Calculations on Ta2Mo2SSe7 in P3m1 with DFT-PBE yield a density of states within about 0.4 eV of the Fermi energy of 0.351 states/eV per atom.

With GFN1-xTB (tight binding), we obtain for MoSSe in P-6m2 (+2% biaxial strain in the (0001) plane, other dimensions held) (remark: doubtful: it relaxed to a cell whose proportions differ from the given one's by over 8%) a strain energy of 7.938 meV/atom and a half-trace of the in-plane stress tensor (compression negative) of 3.222 GPa.

Calculations on tetragonal LiCdPO₄ in I4̄, #82 (under biaxial strain of +0.8% in the (110) plane) with DFT-PBE yield a static εr of 6.4.

With PET-OMAD-S+D3(BJ) (machine-learned potential), we obtain for orthorhombic Ga₃P₂As in Imm2, #44 (under uniaxial strain of -1.2% in the [001] direction) a strain energy of 0.683 meV/atom and a uniaxial stress (tension positive) of -0.885 GPa.